Calculated properties

Cd4SSe3 (Amm2) / Stillinger-Weber (force field) / bulk modulus: 55 GPa
NbSe2Br2 (C2/m), sheet, 1 layer / HSE06+D3 / calculated Eg: 2.16 eV
Pd6Cu2Ge (C2/m, No. 12) / r2SCAN / electronic DOS in a window of about ±0.2 eV centered on the Fermi energy: 0.423 states/eV per atom
VPtSe4, P_Se (site 3 of 4) in a sheet, 12.5% P substitution / MS2 / valence band maximum below the vacuum level: 5.07 eV
Hf3VFe8 (R3m, No. 160), neutral vanadium on the Hf site (next to 12 Fe and 4 Hf), supercell size: 36 atoms, reference: pure elements / r2SCAN+rVV10 (remark: doubtful: it includes the strain energy of another functional's geometry) / E_form: 1.00 eV
Rb2SiAs2 (Ibam, No. 72), Si_i^0, cell size N_atoms = 30 / B3LYP / calculated maximum gap around the Fermi energy: 2.016 eV / calculated occupied-unoccupied gap: 2.016 eV
CoCu3Al6 (P3m1), (11-20) surface, 4.1 Å film / WC / electronic DOS in a window of about ±0.2 eV centered on the Fermi energy: 0.540 states/eV per atom
TlCdInBr6, (11-20) slab, ≈10 Å thick, Br → Cl substitution at the outermost Br sites / HSE06 / calculated Eg: 4.01 eV
Ba2IrZn6 (P-3m1, No. 164) / HSE06 / V/N: 23.4 A^3/atom
GaAl3P2Sb2 (Cm), (010) surface, 8.2 Å film / r2SCAN / γ_surf: 0.69 J m-2
Sr2GaAl7 (P-4m2) / r2SCAN / electronic DOS in a window of about ±0.4 eV centered on the Fermi energy: 0.233 states/eV per atom
Pd5Ni (R32, No. 155) / HSE06 / electronic DOS in a window of about ±0.4 eV centered on the Fermi energy: 0.710 states/eV per atom / near-EF spin polarization: -67.25 % / maximum atom-resolved spin moment: 1.247 μB
Mn2Fe4Ga2C (P4/mmm, No. 123) / r2SCAN / electronic DOS in a window of about ±0.4 eV centered on the Fermi energy: 0.549 states/eV per atom / near-EF spin polarization: -30.03 % / maximum atom-resolved spin moment: 3.087 μB
cubic CaSiO3 perovskite, Mo_Si, 1-in-8 replacement / SCAN+rVV10 (remark: doubtful: differences from other cells or methods may come from unequal k-meshes, smearings or other settings) / maximum atom-resolved spin moment: 1.593 μB
Ir4Ni5(110) surface (I4/mmm, No. 139), 11.0 Å thick film / HSE06 / electronic DOS in a window of about ±0.2 eV centered on the Fermi energy: 1.008 states/eV per atom
RbCl2F (Cm), (010) surface, 4.6 Å film / LDA / calculated Eg: 2.85 eV